Simulation summary

formula; symmetry; system; theory; cell volume per atom [Å³ per atom]
LiSr2PdH6; P4/mmm; spin-unpolarized; DFT (r2SCAN); 11.3
MgHfZr; P-3m1; -; DFT (r2SCAN); 23.0
Li2NiRuAs2; Pmc21; -; DFT (r2SCAN); 14.6
Hf2GeTe2; P-3m1; -; r2SCAN+rVV10; 26.2